Task: estimate the HSE result for N on O's site next to a vacancy of Al in θ-Al2O3 (C2/m) (charge 0, spin 1, on the Al site with 4 O at a mean 1.77 Å and the O site with 3 Al at a mean 1.83 Å, about Cs symmetry).
Answer: sum of Al atomic spin populations 0.06 electrons, sum of N atomic spin populations 1.41 electrons and sum of O atomic spin populations 0.54 electrons

Q: What does r2SCAN+rVV10 give for one H2 molecule in a-ZnSnO3 (min.-energy site, 1 cell, d(center–nearest atom) = 2.42 Å in pristine glass, min. contact d(H···O) = 2.18 Å) (remark: not checked against measurements; a learned potential made the glass; for the intact gas, which may also react with the glass)?
A: The gas insertion energy E_ins (w.r.t. the free gas, negative for binding) is 0.10 eV and the ZPE correction to E_sol is 0.14 eV.

Q: What does ωB97M-V//ωB97X-D3(BJ) give for the gas-phase formation of Ta(SiCl3)Br4 and SiBrCl3 from TaBr5 and Si2Cl6 by silylation (remark: not checked against measurements; an atom bridges the metal and another atom in the product)?
A: The H(products) − H(reactants) at 298 K is 21.4 kJ/mol, the molar Gibbs energy change on reaction at 100 °C and a pressure of 1 bar is 19.0 kJ/mol, the molar Gibbs energy change on reaction at 200 °C and a pressure of 1 bar is 17.9 kJ/mol, the molar Gibbs energy change on reaction at 300 °C and a pressure of 1 bar is 16.7 kJ/mol and the molar Gibbs energy change on reaction at 400 °C and a pressure of 1 bar is 15.5 kJ/mol.

Q: What does r2SCAN with HSE06 band edges give for Re incorporated on the Zr sublattice in ordered Hf0.5Zr0.5O2 (Cmmm) (remark: a charge may not be stable; the carriers may be the host's own)?
A: The lowest stable defect charge state is -3 e.

Task: estimate the r2SCAN-D4//ωB97X-D3(BJ) result for the gas-phase insertion SiH2Cl2 + GeH2 → GeH3SiHCl2 (remark: the same calculation in ωB97M-V missed its lab check on activation energies; a lower saddle may exist).
Answer: activation enthalpy at 298 K relative to the separated reactants on the singlet surface -43.1 kJ/mol

Q: What does PBE0-D3(BJ)/SMD//B3LYP-D4 give for the aqueous cleavage of the Hf-O bond of Hf(OH)3-OHf(OH)3 (a cluster model of HfO2) by H2SO4 (3 further explicit waters, etchant at 1 mol/L, its parts already together, an alternative to the lowest path found, a path on which the metal first binds the new group) (remark: this method missed its lab check; the metal has fewer neighbors than in many solids, so may react far more easily than its film; the metal may hold too few waters; ωB97M-V's barriers on metals are below measured ones; forms with a further bridge, which can be much lower, were left out)?
A: The ΔG‡(25 °C, largest rise from reactants or any earlier minimum) is 49.6 kJ/mol.

Task: estimate the GGA-PBEsol result for the band of the antisymmetric deformation of CH3 bonded to N (12 modes per cell) at the reacting site before the step O-Mo(NMe2)3* → O-MoH(NMe2)2* + MeN=CH2 (earlier: Mo(NMe2)4 binds at O-H and loses NMe2 as HNMe2) on hydroxylated α-cristobalite SiO2(101) (single silanols, 4.9 OH/nm²) (in-plane cell area of 1.6 nm²) (remark: such values missed their lab check in r2SCAN+rVV10).
Answer: ω_harm (intensity-weighted mean) 1409 cm^-1

Q: What does vdW-DF2 give for Zr(NMe2)4 (TDMAZ) adsorbed on the pristine Al(111) surface (adsorbed without dissociation, 0.91/nm²) (remark: the same calculation in r2SCAN+rVV10 missed its lab check; may include a relaxation of the slab itself)?
A: The electronic adsorption energy ΔE_ads, exothermic negative is -1.24 eV.

Task: estimate the RPBE result for S migration along the hcp Ru (10-12)[1-210] symmetric tilt GB (remark: the same calculation in r2SCAN missed its lab check).
Answer: energy of substitutional S above the most favourable S configuration there 0.00 eV, E(S_Ru + V_Ru pair) − E(most stable S state there) 0.77 eV and energy difference between the S interstitial or interstitialcy and the most stable state of S there 0.55 eV

Q: What does HSE06 on r2SCAN geometries give for a Ga atom (bonded to 4 O; 2.97 Å from the defect) at an O vacancy (charge 0; the missing O was bonded to 1 Ga and 3 Zn; nearest metals Zn at 1.6 Å, Ga at 1.6 Å, Zn at 1.8 Å, Ga at 3.0 Å and Zn at 3.0 Å) in amorphous Ga-Zn-O with Ga:Zn = 1:1 (remark: such values missed their lab check; a learned potential made the glass)?
A: The C_Q (e²qQ/h) of ⁷¹Ga is 21.2 MHz.

Task: estimate the LDA result for h-BN-like ZnO with 8.33% Be substitution on the cation sublattice, layers constrained to be planar (pinned to the wurtzite polymorph's (0001) surface mesh, biaxial in-plane strain of +1%, cation disorder from a single Zn44Be4O48 SQS) (remark: not checked against measurements).
Answer: a 3.173 Å and unit-cell edge c 4.795 Å

Task: estimate the r2SCAN+rVV10 result for wurtzite-type AlN with strontium substituted on 25% and zirconium on 25% of the cation sites (fully relaxed, one Al24Sr12Zr12N48 SQS, lowest unconstrained polarization switching pathway found for 48 f.u.).
Answer: transition-state cell volume normalised by the number of cation sites 27.59 Å³, (c/a)_TS 1.519 and calculated band gap Eg (at the transition state) 1.9 eV

Q: What does GGA-PBEsol give for polar orthorhombic Hf0.5Zr0.5O2 (space group Pca2_1) with 6.25% of the cations replaced by Sc and 3.12% of the anions replaced by H (σ = 0, Hf15Zr15Sc2O62H2 SQS (one configuration), monodomain, direction 1 = longest axis, direction 3 = +P defined from the fluorite structure) (remark: not checked against measurements)?
A: The C11 is 370 GPa, the C22 is 376 GPa, the C33 is 373 GPa, the C23 is 126 GPa, the C13 is 114 GPa and the C12 is 145 GPa.

Q: What does LAK on r2SCAN geometries give for an H atom (of a hydroxyl; nearest O at 0.975 and 2.14 Å; its O has In at 2.15 Å (which has 5 O), In at 2.34 Å (6 O), In at 2.37 Å (6 O)) at interstitial H (charge -1; as a hydroxyl; nearest metals In at 2.5 Å, In at 2.5 Å, In at 2.8 Å, In at 3.0 Å and In at 3.3 Å) in amorphous In-Ga-O with In:Ga = 3:1 (remark: such values missed their lab check, which had only other elements; a learned potential made the glass; it may ionize in a larger cell; metals trap two of the electrons, and in HSE06 such forms are almost never as stable as charge +1; includes a lasting rearrangement of the glass)?
A: The nuclear quadrupole coupling constant C_Q of ²H is 0.271 MHz and the ηQ is 0.01.

Task: estimate the PBEsol on HSE06 geometries result for a complex of Y incorporated on the Zr sublattice and Cl incorporated on the O sublattice in monoclinic ZrO2 (charge +1, spin 1/2, on the O site with 3 Zr at a mean 2.09 Å, about C1 symmetry, nucleus: Zr with 6 O at 2.04 to 2.23 Å and 1 Cl at 2.57 Å, 4.92 Å from the atom with the most spin) (remark: this charge is never the stable one; the isotropic part is numerically unsure by about 3 MHz; the isotropic part lacks core polarization).
Answer: ⁹¹Zr isotropic hyperfine coupling constant -5.01 MHz

Task: estimate the r2SCAN+rVV10//rev-vdW-DF2 result for Ni(CO)3 on Al-terminated NiAl(100) (remark: the same calculation in rev-vdW-DF2 missed its lab check; some starts fell apart, so it may be short-lived).
Answer: formation energy referenced to solid Ni and gas-phase CH4, H2O and H2 4.80 eV